[Stillinger-Weber (force field)] Cd4SSeTe2 (R3m, no. 160): atomic volume = 30 A^3/atom
[GFN1-xTB (tight binding)] Ga5AlN6 (Cm, no. 8), pressurized to 5 GPa: atomic volume = 12 A^3/atom
[PBE] Pd3Ni5Si8 (Cm): atomic volume = 13 A^3/atom
[PET-OMat-S (machine-learned potential)] InLiO (Pmmm), at 9 GPa: atomic volume = 12 A^3/atom